Calculations on the reaction SiH2Cl2(g) → SiHCl2* + H* (dissociative adsorption) at two neighbouring rebonded atoms at a step's foot (bare Si and bare Si) on clean Si(001)-2×1 with rebonded SB steps (4.73 nm² cell) with transition-state theory on r2SCAN+rVV10 (remark: this method missed its lab check on barriers; the steps were kept buckled, though a level form with spins is lower in some methods) yield a log₁₀ of the rate of crossing the barrier from the gas, per free site, in s⁻¹, at p = 1 Torr and T = 400 °C of 4.0, a log₁₀ of the rate of crossing the barrier from the gas, per free site, in s⁻¹, at p = 1 Torr and T = 600 °C of 3.4, a log₁₀ of the rate of crossing the barrier from the gas, per free site, in s⁻¹, at p = 1 Torr and T = 800 °C of 3.1, a log₁₀ of the rate of crossing the barrier from the gas, per free site, in s⁻¹, at p = 1 Torr and T = 1000 °C of 3.0, a log₁₀ of the first-order rate constant for reaction from the adsorbed state, in s⁻¹, at 400 °C of 10.7 and a log₁₀ of the first-order rate constant for reaction from the adsorbed state, in s⁻¹, at 600 °C of 11.0.

With optB88-vdW//r2SCAN+rVV10, we obtain for the reaction O-[C4H12NSi]* + Hf(OtBu)4 → O-Hf(OtBu)3* + [C4H12NSi]OtBu (Hf(OtBu)4 = tetrakis(tert-butoxo)hafnium) at a full inhibitor layer of bis(dimethylamino)dimethylsilane (bound by SiMe2(NMe2)2 + H* → SiC4H12N* + C2H7N; 2.1 per nm²), less one molecule per cell, on amorphous SiO2 surface with an OH density of 4.1 nm⁻² (A = 1.45 nm² per cell) (remark: not checked against measurements; one patch of a glass that a learned potential made; the reference layer relaxed to a lower form; the slab has a lower form) a final-state energy with products adsorbed, relative to reactants at infinite separation of -0.57 eV and an overall energy change of reaction from isolated reactants to isolated products of 0.06 eV.

Calculations on zirconium on an aluminum site at an antiphase domain boundary lying on (112) in nickel monoaluminide [Pm-3m, No. 221] (fault vector 1/2[11-1]) with r2SCAN meta-GGA (remark: not checked against measurements) yield a segregation energy at the site closest to the fault plane (negative = bound) of -0.432 eV.

With r2SCAN with half a core hole, we obtain for an O atom (of a hydroxyl; neighbours Ga at 1.89 Å (which has 4 O), Zn at 2.01 Å (5 O); H at 0.971 Å; 0.97 Å from the defect) at interstitial H (charge +1; as a hydroxyl; nearest metals Zn at 2.2 Å, Ga at 2.4 Å, In at 2.7 Å, Ga at 2.8 Å and In at 2.9 Å) in amorphous InGaZnO4 (1 eV broadening, energy scale calibrated to ZnO's measured peak) (remark: such values missed their lab check; a learned potential made the glass) an oxygen K-edge photoabsorption onset (defined by σ reaching 0.25 Mb) of 533.86 eV, a center of mass of the O K-edge XAS spectrum between 528 and 548 eV of 540.16 eV, an energy of the 1st of 3 peaks in the oxygen K-edge X-ray absorption spectrum of 537.3 eV, an O K-edge absorption peak energy (2nd of 3 peaks) of 539.9 eV and an O K-edge XANES peak position (peak 3 of 3) of 543.6 eV.

With r2SCAN+rVV10//rev-vdW-DF2, we obtain for the reaction AlH2I* → AlHI* + H* on Al-terminated γ-TiAl(110) (remark: the same calculation in rev-vdW-DF2 missed its lab check; the slab's lower magnetic state isn't used) an E_TS relative to the gas-phase reactant of -2.36 eV.

With HSE06 on r2SCAN geometries, we obtain for an O atom (neighbours Zn at 2.10 Å (which has 4 O), In at 2.11 Å (5 O), In at 2.16 Å (6 O), In at 2.25 Å (5 O); 2.43 Å from the defect) at interstitial H (charge 0; as H on metal; nearest metals Zn at 1.8 Å, Zn at 1.8 Å, In at 2.9 Å, In at 3.0 Å and Zn at 3.2 Å) in amorphous In-Zn-O with In:Zn = 1:1 (remark: a learned potential made the glass; the structure isn't a minimum in HSE06; this form is never the stable one in HSE06) a one-third of the trace of the ¹⁷O hyperfine tensor of -27.9 MHz, a principal ¹⁷O HFCC (smallest in magnitude) of -12.4 MHz, a ¹⁷O hyperfine coupling A_yy (intermediate-magnitude principal value) of -12.5 MHz and a ¹⁷O hyperfine principal value (largest in magnitude) of -58.7 MHz.

With r2SCAN+rVV10, we obtain for the reaction Ru(EtCp)(dmpd) → Ru(dmpd)* + EtCp* (Ru(EtCp)(dmpd) = (2,4-dimethylpentadienyl)(ethylcyclopentadienyl)ruthenium) at a full inhibitor layer of 3-hexyne (bound by hexyne → C6H9* + ½ H2; 2.8 per nm²) on clean TiN(100) surface (A = 1.78 nm² per cell) (remark: not checked against measurements; a surface atom is drawn up, over an unknown barrier; from a constrained structure, not a true saddle) a saddle-point energy relative to the isolated reactants of 4.23 eV, an activation energy E_a referenced to the adsorbed state of 5.08 eV and an inhibitor-induced shift in transition-state energy (inhibited minus uninhibited surface, each at its best site) of 3.96 eV.

With DFT (PBEsol), we obtain for polar orthorhombic (Pca21) Hf0.5Zr0.5O2 with Ge on 6.25% of the cation sites ((111) layer strained biaxially by 0%, random alloy modelled by a single Hf15Zr15Ge2O64 SQS, no domain walls, long axis as 1 and polarization direction as 3, fluorite taken as the nonpolar reference) (remark: not checked against measurements) a clamped-film piezoelectric coefficient d33,f along the film normal of -3.64 pm/V.

With DLPNO-CCSD(T)/CBS//B3LYP-D4 plus ωB97M-V/SMD solvation with no outer waters, we obtain for [Ga(H2O)6]^3+ + CN^- <=> [Ga(CN)(H2O)5]^2+ + H2O (aqueous) (ligand, in any protonation state: cyanide) (remark: the same calculation in ωB97M-V/SMD missed its lab check; the method's mean absolute error on like measurements is 9.5 log units) a log10 of the stability constant at 25 °C of 15.9.

Calculations on SiF3N(CH3)2* → N(CH3)2* + SiF3* on Si-terminated PtSi(011) (lattice parameters b < a < c) with harmonic transition-state theory on RPBE//rev-vdW-DF2 yield a log10(k_rev/s⁻¹) at 300 °C, per site at unit coverages of -4.1 and a log10 γ at 300 °C, γ = reaction probability per gas-surface collision of -13.1.

With r2SCAN-D4//ωB97X-D3(BJ), we obtain for dissociative electron capture by gaseous SnF(NH2)2 to give Sn(NH2)2 + F⁻ (remark: not checked against measurements) a minimum energy thermochemically required for the reaction at 0 K of 0.07 eV.

Calculations on the loss of one H atom from adsorbed BH3 to the Ru(0001) surface, leaving BH2* and H*, at a chlorine precoverage of 5.9 atoms per nm² (in-plane cell area 1.02 nm²) with optB88-vdW//rev-vdW-DF2 (remark: not checked against measurements) yield a reaction energy at infinite separation of the adsorbed species of -0.22 eV.

Calculations on the reaction (MeCp)* + O* → cyclo[C(CH2)CHCHCHCH]* + OH* on Pt(111) with harmonic transition-state theory on optB88-vdW//rev-vdW-DF2 (remark: the same calculation in rev-vdW-DF2 missed its lab check on barriers; the barrier may be too low, as DFT didn't follow the whole path) yield a log10 of the forward rate constant in s⁻¹ at 200 °C, per site at unit coverages of 4.9, a log10 of the forward rate constant in s⁻¹ at 300 °C, per site at unit coverages of 6.2, a log10 of the forward rate constant in s⁻¹ at 400 °C, per site at unit coverages of 7.2 and a log10(k_rev/s⁻¹) at 300 °C, per site at unit coverages of 3.7.

Calculations on t-ZrO2:Ba (P42/nmc) with 3.12% Ba on the cation sublattice and 1.56% charge-compensating V_O on the O sublattice (epitaxial constraint: polar phase (111), biaxial strain 0%, orientation of lowest energy for this phase, 1 SQS, Zr31BaO63) with r2SCAN+rVV10 yield an effective coordination number (ECN) of Ba of 7.4, a mean bond length of barium atoms of 2.584 angstrom, an effective coordination number (ECN) of Zr of 6.5, a mean bond length of zirconium atoms of 2.149 angstrom, an effective coordination number (ECN) of O of 3.3 and a mean bond length of oxygen atoms of 2.152 angstrom.

With scalar-relativistic r2SCAN, we obtain for the N–Br pair (neutral atoms, isolated) (zero of energy at infinitely separated atoms, lowest electronic state obtained) (remark: not checked against measurements) an energy relative to the separated atoms at R = 0.4 Å of 990.6 eV, an energy relative to the separated atoms at R = 0.45 Å of 712.9 eV, an energy relative to the separated atoms at R = 0.5 Å of 525.4 eV, an energy relative to the separated atoms at R = 0.6 Å of 305.0 eV, an energy relative to the separated atoms at R = 0.7 Å of 186.5 eV and an energy relative to the separated atoms at R = 0.8 Å of 113.3 eV.

Calculations on the surface reaction CH2CCHC(CH2)OH_ads → CH2CCHC(CH2)O_ads + H_ads on single-crystal Mo(111) with optB88-vdW//rev-vdW-DF2 (remark: the same calculation in rev-vdW-DF2 missed its lab check) yield an intrinsic activation energy of the surface step, from the adsorbed reactant of 0.18 eV and an E_TS relative to the gas-phase reactant of -3.60 eV.

With r2SCAN on r2SCAN+rVV10 geometries, we obtain for one CH4 molecule in hydrogenated amorphous silicon nitride (a-SiN:H, 20 at.% H, Si44N62H26 supercell) (deepest energy well in a single cell, centered 3.08 Å from the closest atom of the undisturbed matrix, with a closest H–H contact of 2.53 Å) (remark: not checked against measurements; the glass is a bond-switching model) a solution energy (relative to the free gas, negative if bound) of -0.13 eV.

With transition-state theory on optB88-vdW//r2SCAN+rVV10, we obtain for the reaction C4H12NSi* + H2O → C4H13NSi + OH* at a full inhibitor layer of bis(dimethylamino)dimethylsilane (bound by SiMe2(NMe2)2 → SiC4H12N* + C2H6N*; 1.3 per nm²) on W(110) (clean surface) (10 Pa gas pressure, 1.48 nm² cell) (remark: r2SCAN+rVV10 missed its lab check on layers' densities and losses; the adsorbed product is no minimum; the loss may only thin the layer; the products lie above the transition state; with estimated vibrations) a log10 of the net turnover frequency in s⁻¹ at 150 °C, neglecting competing reactions of -11.7, a log10 of the net turnover frequency in s⁻¹ at 250 °C, neglecting competing reactions of -5.6, a log10 of the net turnover frequency in s⁻¹ at 350 °C, neglecting competing reactions of -1.6 and a log10 of the net turnover frequency in s⁻¹ at 450 °C, neglecting competing reactions of 0.3.

Calculations on HfI4 adsorbed on fluorinated α-Al2O3(0001), with 15.3 bridging F per nm² (coverage 0.73 per nm², intact) with r2SCAN+rVV10 (remark: not checked against measurements) yield an electronic adsorption energy ΔE_ads, exothermic negative of -0.46 eV.

Calculations on substitutional Cl on the S site in a freestanding puckered GeS monolayer with r2SCAN+rVV10+SOC (remark: the same atoms are lower as another defect; such values missed their lab check) yield a (+1/0) donor level above the valence band of 0.95 eV, a (+1/0) donor level below the conduction band of 1.00 eV, an ε(+1/0) − E_vac of -4.38 eV, a (0/−1) acceptor level above the valence band of 1.32 eV, a (0/−1) acceptor level below the conduction band of 0.64 eV and an ε(0/-1) − E_vac of -4.02 eV.

Calculations on the reaction SiH2(g) + CH3* → CH2(SiH3)* (insertion in a surface bond) at a surface C atom at a step's edge on 4H-polytype SiC, (0001) surface with bilayer steps, remaining dangling bonds terminated by H (adjacent C-H group, surface supercell of 2.62 nm²) with transition-state theory on rev-vdW-DF2//r2SCAN+rVV10 (remark: not checked against measurements; a structure isn't fully relaxed) yield a log₁₀ of the rate of crossing the barrier from the gas, per free site, in s⁻¹, at p = 1 Torr and T = 1100 °C of 1.2, a log₁₀ of the rate of crossing the barrier from the gas, per free site, in s⁻¹, at p = 1 Torr and T = 1350 °C of 1.5 and a log₁₀ of the rate of crossing the barrier from the gas, per free site, in s⁻¹, at p = 1 Torr and T = 1600 °C of 1.8.

With transition-state theory on rev-vdW-DF2//r2SCAN+rVV10, we obtain for an inhibitor layer of diethyl sulfide (bound by Et2S → Et2S*) on amorphous HfO2 with 6.7 OH per nm² (1.19 nm² cell, 0.8 molecules per nm²) (remark: r2SCAN+rVV10 missed its lab check on layers' densities and losses; one patch of a glass that a learned potential made; this layer may not form) a 150 °C rate constant for desorption as the intact molecule, as log10(k/s⁻¹) of 5.9, a 250 °C rate constant for desorption as the intact molecule, as log10(k/s⁻¹) of 8.0, a 350 °C rate constant for desorption as the intact molecule, as log10(k/s⁻¹) of 9.4 and a 450 °C rate constant for desorption as the intact molecule, as log10(k/s⁻¹) of 10.4.

With r2SCAN meta-GGA, we obtain for ZrO2 (polar orthorhombic, No. 29) doped with Gd and Nb on 12.5% and 12.5% of the cation sites respectively (fully relaxed, single Zr24Gd4Nb4O64 SQS) (remark: not checked against measurements) a one third of the trace of the optical dielectric tensor of 5.10.

Calculations on a single Ir adatom at an A step (with a square microfacet), with In in every second site of its edge, of Ir(111) with transition-state theory on r2SCAN+rVV10 (remark: this method missed its lab check on barriers; the adatom is metastable, as it's lower once it enters or rearranges the surface; the added element's arrangement is assumed; the prefactor is assumed, and may be tenfold off) yield a step-edge exchange rate per path for adatom descent at 25 °C of 4.2e+10 s⁻¹ and a step-edge exchange rate per path for adatom descent at 100 °C of 9.5e+10 s⁻¹.

Calculations on cuprostibite (dicopper antimonide) (DFT-r2SCAN optimised crystal structure) with r2SCAN+SOC + Boltzmann transport with a constant mean free path (remark: the same calculation in r2SCAN missed its lab check) yield an initial slope dρ_H/dB of the ordinary Hall resistivity for B ∥ a at 295 K (negative if electron-like) of 1.20 ×10⁻¹⁰ m³/C, a low-field ordinary R_H (295 K, H ∥ c) of 1.80 ×10⁻¹⁰ m³/C and a directionally averaged low-field Hall coefficient R_0 at T = 295 K of 1.40 ×10⁻¹⁰ m³/C.

With r2SCAN-D4//ωB97X-D3(BJ), we obtain for the MoOS + S⁺ + 2e⁻ channel in the electron ionization of gas-phase MoOS2 (remark: not checked against measurements) a minimum energy thermochemically required for the reaction at 0 K of 14.74 eV.

Calculations on vanadium (V, which isn't a vacancy) on In's site in bixbyite In2O3 [Ia-3] (on the In site with 6 O neighbours at a mean 2.19 Å, net spin 0 μB at charge +2 and 1 μB at charge +1) with r2SCAN meta-GGA yield a mass-weighted displacement ΔQ between charge states +2 and +1 of 2.04 amu^½ Å and a ΔR_max between charge states +2 and +1 of 0.11 angstrom.

Calculations on the gas-phase dissociative electron attachment e⁻ + HfF4(NCMe) → HfF4⁻ + MeCN (NCMe: acetonitrile) with B2GP-PLYP-D3(BJ)//ωB97X-D3(BJ) (remark: not checked against measurements) yield a minimum energy thermochemically required for the reaction at 0 K of 0.46 eV.

Calculations on the reaction [C4H9O3P]H* + MoO2Cl2 → [C4H9O3P]MoO2Cl* + HCl at a full inhibitor layer of butylphosphonic acid (bound by BuPO3H2 + OH* → PC4H10O3* + H2O; 3.4 per nm²) on amorphous TiO2 surface with an OH density of 4.1 nm⁻² (A = 1.46 nm² per cell) with ωB97M-V//r2SCAN+rVV10 (remark: not checked against measurements; from a constrained structure, not a true saddle; one patch of a glass that a learned potential made; the products lie above the transition state) yield a saddle-point energy relative to the isolated reactants of -0.32 eV.

With TASK, we obtain for near-interfacial H_i defect in an a-HfO2/a-InGa3Zn2O8 stack (depth of 4.9 Å in amorphous InGa3Zn2O8 from interface 1, 1 O neighbor(s) in charge state +1, 1 Ga and 1 Zn neighbor(s) in charge state -1) (remark: one site in one model; a charge may be bound only by the small cell; its depth differs with its charge; the same calculation in HSE06 missed its lab check) a defect effective U parameter centered on charge state 0 of -4.66 eV.

Calculations on an O atom (bonded to 3 In and 1 Ga at 1.85 to 2.61 Å) in a-In–Ga–Zn–O with cation ratio In:Ga:Zn = 2:1:1 (pristine, quenched model 2) with LAK on r2SCAN geometries (remark: such values missed their lab check; a learned potential made the glass) yield a ¹⁷O C_Q of 4.30 MHz.

Calculations on the undissociated screw dislocation in gallium phosphide [F-43m, No. 216] (Burgers vector 1/2⟨110⟩, line along ⟨110⟩, core structure: shuffle set, in the middle of a six-membered ring, dipole array with cores 19 Å apart) with dielectric-dependent r2SCAN hybrid on r2SCAN geometries (remark: the same calculation in r2SCAN missed its lab check; the lowest core is split in two, so its energy depends on the cell) yield a relative core energy ΔE_core (vs the r2SCAN ground-state core) of 0.064 eV/Å.